Calculated properties

Calculations on an O atom (bonded to 2 In and 1 Ga; 3.68 Å from the defect) at interstitial H (charge +1; as a hydroxyl; nearest metals Ga at 2.4 Å, Ga at 2.6 Å, In at 2.6 Å, Ga at 2.8 Å and Ga at 2.9 Å) in amorphous oxide with a metal composition of In:Ga:Zn = 1:4:1 with r2SCAN (remark: not checked against measurements; a learned potential made the glass; includes a lasting rearrangement of the glass; without the cell's charged background, about 0.2 eV higher per unit of positive charge; with the core hole its sign may differ) yield an O 1s binding energy shift without final-state effects, relative to the O average in the defect-free film of -0.47 eV and an initial-state oxygen 1s core-electron binding energy minus that of the same atom without the defect of -0.42 eV.
Calculations on the C–O cleavage step CO(ad) → C(ad) + O(ad) on Ru(0001) initially covered with 11.8 × 10¹⁴ O atoms per cm² (slab cell with a surface area of 1.02 nm²) with RPBE//rev-vdW-DF2 yield a reaction barrier measured from the adsorbed reactant of 4.27 eV, a reverse activation barrier from the separately adsorbed products of 1.80 eV, an apparent activation energy relative to the gas-phase reactant of 3.06 eV and a change in transition-state energy from the clean surface, with both energies relative to the gas of 2.29 eV.
Calculations on the gas-phase dissociative electron attachment e⁻ + WPhF5 → WPhF4 + F⁻ with B2GP-PLYP-D3(BJ)//ωB97X-D3(BJ) (remark: not checked against measurements) yield a reaction threshold energy from thermochemistry at 0 K of 0.74 eV.
With RPBE//rev-vdW-DF2, we obtain for the formation of Ta(HI)NI* from Ta(NH)I2* on the N-terminated (10-11) facet of ε-phase TaN (remark: this method puts whole depositions too far uphill) a ΔE_rxn (species adsorbed separately) of 1.94 eV.
Calculations on gaseous Si2HCl5 (name: pentachlorodisilane) with r²SCAN-D4//ωB97X-D3(BJ) (remark: not checked against measurements) yield a VDE of the anion of 2.60 eV.
Calculations on the etch step *WBr2 + *Br → WBr3(g) (the W is an adatom, and takes Br from the terrace) on (110) surface of tungsten carrying 3.5 Br per nm² on the terrace (1.13 nm² slab cell) with r²SCAN+rVV10 (remark: the open-shell product is less sure) yield a ΔE_ZPE for the reaction to the separated products of -0.03 eV.
Calculations on an Al atom (bonded to 5 O at 1.73 to 2.00 Å; 4.1 Å into the amorphous Al2O3 from the electrode's outer plane) in a stack of a-Al2O3 with Pt(111) top and bottom electrodes with r²SCAN ΔSCF (remark: atoms' shifts narrowly missed their lab check; one small model of the interface; the shift's zero is unsure by a few tenths of an eV; the frozen core made Al's shifts 12% off in test molecules) yield an E_B − ⟨E_B⟩ for Al 2p (average taken in amorphous Al2O3, 3–5.5 Å from the metal) of -0.61 eV.
With scalar-relativistic ωB97M-V, we obtain for a pair of neutral Be and Bi atoms in vacuum (lowest state found, impact parameter b = 0, vs. E_cm) (remark: not checked against measurements) a minimum approach distance at an energy of 300 eV of 0.627 angstrom, a minimum approach distance at an energy of 1000 eV of 0.4104 angstrom and a minimum approach distance at an energy of 3000 eV of 0.2619 angstrom.
Calculations on Ni substituting for Al at the Σ3 (112)[1-10] symmetric tilt grain boundary in CsCl-type RuAl (4.59 solute atoms per nm²) with r2SCAN (remark: a lower, rearranged form isn't counted; the solute changed the boundary's structure) yield a d_min(Ni-Al) of 2.47 angstrom, a d_min(Ni-Ru) of 2.57 angstrom, a Bader charge on the nickel solute of -0.30 e and an additional expansion perpendicular to the boundary plane vs. the clean boundary of -0.12 angstrom.
Calculations on the reaction OH* + aniline → NHPh* + H2O (surface group's replacement) on monoclinic ZrO2(-111) with a bridging hydroxyl coverage of 4.5 OH/nm² (in-plane supercell area 1.33 nm²) with rev-vdW-DF2//r²SCAN+rVV10 (remark: not checked against measurements) yield an adsorption energy before reaction (negative if bound) of -1.25 eV.
Calculations on the reaction N-H* + Ru(EtCp)(dmpd) → N-Ru(dmpd)* + EtCpH (Ru(EtCp)(dmpd) = (2,4-dimethylpentadienyl)(ethylcyclopentadienyl)ruthenium) at a full inhibitor layer of acetic acid (bound by AcOH + NH2* → C2H3O2* + NH3; 4.3 per nm²), less one molecule per cell, on a-Si3N4 with an areal density of 4.3 per nm² for NH2 and 4.3 per nm² for NH (in-plane cell area 1.16 nm²) with rev-vdW-DF2//r²SCAN+rVV10 (remark: not checked against measurements; its edge-sharing tetrahedra may be unusually reactive; one patch of a glass that a learned potential made; the slab has a lower form) yield a reaction energy between isolated reactants and isolated products of 1.79 eV.
Calculations on an O atom (bonded to 2 In, 1 Ga and 1 Zn; 3.92 Å from the defect) at interstitial H (charge -1; as a hydroxyl; nearest metals Zn at 2.3 Å, In at 2.5 Å, Zn at 2.5 Å, In at 2.6 Å and Ga at 2.7 Å) in amorphous oxide with a metal composition of In:Ga:Zn = 2:1:2 with r2SCAN (remark: such values missed their lab check; a learned potential made the glass; it may ionize in a larger cell; metals trap two of the electrons, and in HSE06 such forms are almost never as stable as charge +1; includes a lasting rearrangement of the glass) yield a nuclear quadrupole coupling constant C_Q of ¹⁷O of -1.54 MHz and a quadrupole asymmetry parameter η of 0.82.
With RPBE//r²SCAN+rVV10, we obtain for the reaction Mo(NMe2)4 → C8H23MoN4* + H* (by C-H scission; Mo(NMe2)4 = tetrakis(dimethylamido)molybdenum) on Co (0001), bare (in-plane cell area 0.84 nm²) (remark: r2SCAN+rVV10 missed its lab check on barriers; crowded by its periodic images) an activation energy from the adsorbed state of 0.65 eV and a saddle-point energy relative to the isolated reactants of 1.43 eV.
Calculations on trimethylamine adsorbed on amorphous HfO2 with 6.7 OH per nm² (1.19 nm² cell) with transition-state theory on ωB97M-V//r²SCAN+rVV10 (remark: not checked against measurements; one patch of a glass that a learned potential made) yield an Arrhenius E_a for molecular desorption at 250 °C of 1.16 eV, a log10[k_des,mol (s⁻¹)] at 150 °C of 3.3, a log10[k_des,mol (s⁻¹)] at 250 °C of 6.0, a log10[k_des,mol (s⁻¹)] at 350 °C of 7.8 and a log10[k_des,mol (s⁻¹)] at 450 °C of 9.1.
Calculations on a Zn atom (bonded to 4 O; to 5 O without the defect; 3.46 Å from the defect) at interstitial H (charge -1; as H on metal; nearest metals In at 1.8 Å, In at 2.3 Å, Ga at 3.2 Å, Zn at 3.5 Å and Ga at 3.5 Å) in amorphous InGaZnO4 of low density (5.53 g/cm³) with HSE06 on r²SCAN geometries (remark: such values missed their lab check; a learned potential made the glass; usually not the lowest form at this charge) yield an electric quadrupole interaction constant C_Q(⁶⁷Zn) of -15.8 MHz.
With PBEsol, we obtain for Ge replacing Al in L12 Al3Sc (remark: not checked against measurements) a lowest principal value of the force dipole tensor (positive when it dilates the crystal) of -1.0 eV, an intermediate principal elastic dipole component (sign convention: positive = expansive) of -1.0 eV and a maximum eigenvalue of the elastic dipole tensor P_ij (positive = expansive) of 0.5 eV.